First-principles data

At the r2SCAN+D4 level, trigonal MoBTe$_{3}$ [P$\bar{3}$m1, trigonal] shows a shear modulus of elasticity of 28 GPa and an elastic modulus (E) of 66 GPa. According to r2SCAN+rVV10, orthorhombic TiMoCo$_{2}$Si$_{2}$ [Pmn2$_{1}$, orthorhombic] has a shear modulus of elasticity of 132 GPa and an elastic modulus (E) of 335 GPa. According to r²SCAN, orthorhombic niobium(IV) oxide (NbO$_{2}$) [Pna2$_{1}$, orthorhombic] has a shear modulus of elasticity of 93 GPa and an elastic modulus (E) of 244 GPa. Measurements on NbO2 (tetragonal, I41/a) find a shear modulus of 97.7 GPa (298 K, Hill average from single-crystal constants, ultrasonic pulse). At the r2SCAN+U+rVV10 level, monoclinic vanadium dioxide fluoride (VO$_{2}$F) [C2/c, monoclinic] shows a shear modulus of elasticity of 27 GPa and an elastic modulus (E) of 66 GPa. According to r²SCAN, hexagonal Pr$_{2}$Ni$_{17}$ [P6$_{3}$/mmc, hexagonal] has a shear modulus of elasticity of 78 GPa and an elastic modulus (E) of 202 GPa. At the r²SCAN level, tetragonal CsSc$_{6}$NiIr$_{5}$Al$_{2}$Te$_{2}$ [P$\bar{4}$m2, tetragonal] shows a shear modulus of elasticity of 41 GPa and an elastic modulus (E) of 101 GPa. According to r2SCAN+U, molybdite (molybdic anhydride) has a shear modulus of elasticity of 39 GPa and an elastic modulus (E) of 90 GPa. At the r²SCAN level, tetragonal Y$_{3}$Ga$_{2}$ [P4/mbm, tetragonal] shows a shear modulus of elasticity of 40 GPa and an elastic modulus (E) of 100 GPa. At the r²SCAN level, KCo20As6 [P-3m1] shows a shear modulus of elasticity of 36 GPa and an elastic modulus (E) of 98 GPa. At the r2SCAN+U+rVV10 level, tetragonal MgCo$_{2}$Al$_{6}$O$_{12}$ [I4$_{1}$/amd, tetragonal] shows a shear modulus of elasticity of 102 GPa and an elastic modulus (E) of 263 GPa. At the r2SCAN+U+rVV10 level, triclinic Mn$_{13}$(As$_{6}$O$_{12}$)$_{2}$(OH)$_{14}$ [P$\bar{1}$, triclinic] shows a shear modulus of elasticity of 10 GPa and an elastic modulus (E) of 26 GPa. At the r²SCAN level, orthorhombic SrCu$_{2}$Si [Cmcm, orthorhombic] shows a shear modulus of elasticity of 36 GPa and an elastic modulus (E) of 93 GPa. According to r²SCAN, orthorhombic Ba$_{3}$PdO$_{4}$ [Pmmm, orthorhombic] has a shear modulus of elasticity of 45 GPa and an elastic modulus (E) of 116 GPa. At the r²SCAN level, PaB2 [P6/mmm] shows a shear modulus of elasticity of 203 GPa and an elastic modulus (E) of 455 GPa. At the r²SCAN level, YThO3I [P4/nmm] shows a shear modulus of elasticity of 29 GPa and an elastic modulus (E) of 71 GPa. According to r²SCAN, rhombohedral Ti$_{3}$C$_{2}$As [R$\bar{3}$m, rhombohedral] has a shear modulus of elasticity of 107 GPa and an elastic modulus (E) of 273 GPa.